First-principles data

Compound, Space group, System, Functional, Remark, Result
Ti solute at the Σ19 (116)/[1-10] symmetrical tilt grain boundary of bcc Mo, -, area per solute atom of 0.61 nm², DFT-r2SCAN, not checked against measurements, "segregation energy to the free surface, referenced to a substitutional solute in bulk Mo, without solute migration to another surface site after cleavage (negative favours segregation) 0.03 eV"
bare (0001) surface of α-Al2O3, -, "surface O atom (bonded to 3 Al, and to Si of the adsorbate; 0.1 Å above the adsorbate-free surface's top heavy atom) beside the adsorbed product of the step SiMe3Cl → SiMe3* + Cl*, areal coverage of 0.73 per square nanometer", PBEsol ΔSCF on r²SCAN+rVV10 geometries, "its lab check passed, but had no case like this; the product may have lower forms", "O 1s core ionization energy (relative to the vacuum level of the surface with no adsorbate, calibrated using one experimental peak) 536.89 eV; O 1s CLS relative to the substrate component 1.42 eV"
gas-phase H atom loss from LaH⁺ to form La⁺, -, -, ωB97M-V//ωB97X-D3(BJ), not checked against measurements; an atom's spin-orbit lowering may be too small, D(0 K) 2.71 eV
bare monoclinic HfO2(001) substrate, -, "ordered monolayer of the carboxylic acid C11H5F17O2 (R-COOH → RCOO* + H*, R = 1H,1H,2H,2H-perfluorodecyl, H* on a surface anion), packing density 2.53 molecules/nm², 2 per supercell", rev-vdW-DF2, includes a rearrangement of the surface, tail gauche bond count 0 per cell; average number of bonds formed with the substrate 2 per molecule; average O(molecule)–Hf(surface) bond distance 2.19 angstrom
"amorphous multicomponent oxide with In, Ga and Zn cations in a mole ratio of 1:3:6", -, "Zn atom (bonded to 4 O; 3.07 Å from the defect) at an O vacancy holding two H (charge +2; as one H on metal and a hydroxyl; the missing O was bonded to 1 In, 1 Ga and 2 Zn; nearest metals Ga at 1.9 Å, Zn at 2.0 Å, Zn at 2.2 Å, In at 3.1 Å and Ga at 3.5 Å)", DFT-r2SCAN, such values missed their lab check; a learned potential made the glass, ⁶⁷Zn C_Q -14.3 MHz; EFG asymmetry parameter η 0.06
"amorphous Si2N2O with 1.7 NH2, 3.4 OH and 3.4 NH per nm²", -, "reaction N-H* + Si3H8 → N-SiH2(SiH3)* + SiH4, 1.18 nm² cell, gas at 10 Pa", transition-state theory on ωB97M-V//r²SCAN+rVV10, r2SCAN+rVV10 missed its lab check on sticking probabilities; its edge-sharing tetrahedra may be unusually reactive; one patch of a glass that a learned potential made; the slab has a lower form; with estimated vibrations, decadic logarithm of the rate coefficient in s⁻¹ for reaction out of the adsorbed state at 250 °C -4.8
gaseous TaCl4, -, -, ωB97M-V//ωB97X-D3(BJ), -, multiplicity of the electronic ground state 2
amorphous InGaZnO4, -, "Zn atom (bonded to 4 O; 3.18 Å from the defect) at an O vacancy holding one H (charge +1; as H on metal; the missing O was bonded to 2 In, 1 Ga and 1 Zn; nearest metals In at 2.0 Å, Zn at 2.1 Å, Ga at 2.2 Å, In at 2.8 Å and Zn at 3.2 Å)", LAK on r²SCAN geometries, "such values missed their lab check; a learned potential made the glass; the sign means little, as η is near 1", ⁶⁷Zn C_Q 22.0 MHz
reaction 13 Al(CH3CH(CH2)CH3)3(g) + 3 TiF4(g) → Ti3Al(s) + 12 Al(CH3CH(CH2)CH3)2F(g) + 15/2 CH3CH(CH3)CH3(g) + 15/2 CH3C(CH2)CH3(g), -, -, CCSD(T) with measured sublimation enthalpies and rev-vdW-DF2's formation energy of the solid, -, enthalpy of reaction at 298 K -2.96 eV
diamond cubic Si, Fd-3m, "S on Si's site next to interstitial O, charge 0, Cs symmetry, local vibrational mode: the highest of 2, an asymmetric Si-O-Si stretch", RPBE at r²SCAN's lattice, -, "harmonic vibrational frequency (64-site supercell, single k-point) 895 cm-1"
arsenic–tungsten neutral-atom pair in isolation, -, "lowest-energy state found, classical scattering from the repulsive branch, as a function of c.m. collision energy", scalar-relativistic r²SCAN, not checked against measurements, cross section for momentum transfer at an energy of 100 eV 4.71 Å²; cross section for momentum transfer at an energy of 300 eV 3.01 Å²; cross section for momentum transfer at an energy of 1000 eV 1.69 Å²; cross section for momentum transfer at an energy of 3000 eV 0.953 Å²
β-Si3N4(0001) substrate with reactive-site densities of 6.0 NH2/nm² and 6.0 NH/nm², -, "reaction N-Zr(C5H5)(NMe2)2* + NH3 → N-Zr(C5H5)(NH2)(NMe2)* + HNMe2 (co-reactant's ligand exchange; following N-H* + ZrCp(NMe2)3 → N-Zr(C5H5)(NMe2)2* + HNMe2; the grafted Zr is bonded to one NH of the surface), 1.50 nm² surface cell", transition-state theory on rev-vdW-DF2//r²SCAN+rVV10, r2SCAN+rVV10 missed its lab check on barriers, "log10[k(300 °C)/s⁻¹], starting from the adsorbed state 8.2"